PBEsol on HSE06 geometries gives In on Si's site next to interstitial Cr in diamond cubic Si (Fd-3m) (charge 0, spin 5/2, about C3v symmetry, nucleus: Si with 4 Si at 2.32 to 2.42 Å and 1 Cr at 2.50 Å, 2.5 Å from the atom with the most spin, mean of 3 alike) (remark: the isotropic part lacks core polarization) an isotropic ²⁹Si hyperfine coupling a of 5.05 MHz and an axial ²⁹Si hyperfine coupling b (A∥ = a + 2b) of 1.04 MHz.

PBEsol on HSE06 geometries gives an O monovacancy next to a Si atom occupying a Zr lattice site in baddeleyite (ZrO2) (charge +1, spin 1/2, on the O site with 3 Zr at a mean 2.09 Å, about C1 symmetry, nucleus: O with 1 Si at 1.70 Å and 3 Zr at 2.22 to 2.64 Å, 3.85 Å from the atom with the most spin) (remark: this charge is never the stable one) an isotropic ¹⁷O hyperfine coupling a of -9.95 MHz, an axial ¹⁷O hyperfine coupling b (A∥ = a + 2b) of -3.01 MHz, a quadrupole coupling eQVzz/h of ¹⁷O of -3.45 MHz and a net spin on the atom (in its Voronoi cell) of 0.057 electrons.

PBEsol on HSE06 geometries gives an Os atom occupying a Hf lattice site in monoclinic HfO2 (charge -1, spin 1/2, about C1 symmetry, nucleus: Hf with 7 O at 2.03 to 2.26 Å, 3.33 Å from the atom with the most spin) a net spin on the atom (in its Voronoi cell) of 0.002 electrons.

r2SCAN meta-GGA gives interstitial F (F_i) diffusion in vanadium nitride V2N (P-31m) (remark: not checked against measurements; reaching this path from the most stable site may cost more) a migration barrier for diffusion within the (001) plane (without zero-point energy) of 0.72 eV and a migration barrier for diffusion within the (001) plane (with zero-point energy) of 0.72 eV.

r2SCAN+rVV10 predicts that the band of the N-C stretch of CH3 bonded to N (one mode per cell) at the reacting site after the step NMe2* → NMe* + CH3* (earlier: NMe2 is adsorbed alone) on Ru(0001) with no preadsorbed species (1.0 nm² cell) (remark: the product may have lower forms) has a mean length of the stretching bonds of 1.456 Å and a Cartesian force constant between the bond's two atoms (along the bond) of 18.6 eV/Å².

r2SCAN meta-GGA predicts that an interstitial O atom next to a Hf atom occupying a Si lattice site in β-Si3N4 (P63/m) (charge -2) (remark: such values missed their lab check) has an initial-state N 1s binding-energy shift from the perfect crystal (mean over 2 atoms 3.1 Å from the defect's centre) of -1.12 eV, an initial-state N 1s binding-energy shift from the perfect crystal (one atom 3.2 Å from the defect's centre) of -1.63 eV, an initial-state Si 2p binding-energy shift from the perfect crystal (one atom 3.4 Å from the defect's centre) of -0.53 eV, an initial-state N 1s binding-energy shift from the perfect crystal (one atom 3.6 Å from the defect's centre) of -1.03 eV, an initial-state N 1s binding-energy shift from the perfect crystal (one atom 5.2 Å from the defect's centre) of -2.81 eV and an initial-state Si 2p binding-energy shift from the perfect crystal (one atom 6.0 Å from the defect's centre) of -1.56 eV.

r2SCAN meta-GGA gives zinc blende ZnO with Na on 8.33% of the cation sites and Sc on 8.33% of the cation sites (stress-free, one quasi-random Zn40Na4Sc4O48 cell) (remark: the same calculation in HSE06 missed its lab check) a computed band gap (counting any defect levels) of 1.30 eV.

rev-vdW-DF2 predicts that the band of the bend of OH bonded to two Al and Hf (the lower in wavenumber of 2 such; 2 modes per cell) at the reacting site after the step O-H* + HfBr4 → O-HfBr3* + HBr on hydroxylated α-Al2O3(0001) surface with 15.3 bridging OH groups per nm² (1.4 nm² cell) (remark: such values missed their lab check in r2SCAN+rVV10; the product may have lower forms) has a harmonic wavenumber (intensity-weighted mean) of 840 cm-1.

r2SCAN+rVV10 gives the reaction AsH3(g) + Cl* → AsH2* + HCl(g) (exchange with a surface group; the molecule's H atom bonds to the surface group's Cl atom, and the rest of the molecule stays on the surface) at a surface Al atom on otherwise adsorbate-free AlSb(110) surface (a neighbouring Sb bears H, 1.61 nm² cell) (remark: not checked against measurements) an adsorption energy before reaction (negative if bound) of -0.96 eV and a reaction energy (from the separated reactants to the separated products) of 1.24 eV.

DD-PBE0 on HSE06 geometries gives an interstitial Ir atom in 4H-SiC (4H polytype, charge 0, spin 1/2, about C1 symmetry, nucleus: C with 3 Si at 1.77 to 2.08 Å and 1 Ir at 1.93 Å, with the most spin) an isotropic ¹³C hyperfine coupling a of 42.2 MHz, an axial ¹³C hyperfine coupling b (A∥ = a + 2b) of 32.2 MHz and a net spin on the atom (in its Voronoi cell) of 0.344 electrons.

HSE06-D3(BJ)//r2SCAN+rVV10 with a CCSD(T) cluster correction gives the etch step (*O)3SiF + HF(g) → (*O)2SiF2 + *OH (HF breaking the Si-O back bond) on a-SiO2 with 4.1 F atoms/nm² (at the Si that starts bonded to F at 1.56, O at 1.61, O at 1.62 and O at 1.64 Å, whose 1.64 Å bond breaks, 1.45 nm² cell) (remark: r2SCAN+rVV10 missed its lab check on barriers; one patch of a glass that a learned potential made; one site of one small amorphous model; the surface is metastable, as it has a lower form) an activation barrier (from the adsorbed state) of 1.40 eV, a transition-state energy (relative to the separated reactants) of 1.16 eV, a reverse barrier of 2.34 eV and an overall barrier (largest rise from any state to a later one) of 1.40 eV.

GGA-PBEsol gives the band of the C-H stretch of CH3 bonded to Ga and Mo (the higher in wavenumber of 2 such; one mode per cell) at the reacting site after the step GaMe3 → GaMe2* + Me* on Mo(110) with no preadsorbed species (1.1 nm² cell) (remark: such values missed their lab check in r2SCAN+rVV10; the product may have lower forms) a harmonic wavenumber of 2966 cm-1.

r2SCAN ΔSCF on r2SCAN+rVV10 geometries gives a Ti atom (in C9H21O3Ti; bonded to 3 O, and to Si of the surface) of the adsorbed product of the step Si-H* + Ti(OiPr)4 → Si-Ti(OiPr)3* + iPrOH on Si0.5Ge0.5(100)-2×1 with 1 ML of H (one on every dimer atom) (coverage 0.82 per nm²) (remark: its lab check passed, but had no case like this; one random arrangement of the alloy; its calibration, in a metal, may not carry over; the product may have lower forms; less sure, as electrons probably drifted into a level that the hole pulls down; less sure for a transition metal in a compound) a core-level Ti 2p3/2 binding energy (from the vacuum level of the adsorbate-free surface, calibrated to one measured line) of 460.99 eV.

DLPNO-CCSD(T)/CBS//B3LYP-D4 plus ωB97M-V/SMD solvation gives Si-H bond oxidation by H2O2 together with HF in water, with the Si(SiH3)2(OH)-H cluster representing silicon (3 further explicit waters, etchant at 1 mol/L, its parts already together, multistep oxidation) (remark: this method missed its lab check; in ωB97M-V/SMD it lies below a neighboring minimum, so is no barrier from that side) a Gibbs energy of the first transition state relative to the separated reactants (Si-O forms and H transfer, 25 °C) of 77.1 kJ/mol.

ωB97M-V/SMD//B3LYP-D4 with 12 explicit outer waters predicts that the aqueous equilibrium [VO(H2O)5]²⁺ + SO4²⁻ ⇌ [VO(SO4)(H2O)4] + H2O (ligand, in any protonation state: sulfate) (remark: this method missed its lab check; the method's mean absolute error on like measurements is 2.5 log units; a structure keeps a stray imaginary mode) has a log10 of the binding constant at 25 °C of 3.3 and a standard Gibbs energy of reaction at 25 °C of -18.7 kJ/mol.

HSE06 hybrid DFT gives a S substitutional next to a Ga substitutional in Ge (at the measured lattice, charge 0, spin 1/2, about C3v symmetry, nucleus: Ge with 4 Ge at 2.45 Å, 7.94 Å from the atom with the most spin, mean of 6 alike) (remark: the cell is far too small for this state; sensitive to the k-mesh; the isotropic part lacks core polarization) a principal ⁷³Ge hyperfine value (smallest in size) of -11.9 MHz, a principal ⁷³Ge hyperfine value (middle in size) of -12.1 MHz and a principal ⁷³Ge hyperfine value (largest in size) of -12.7 MHz.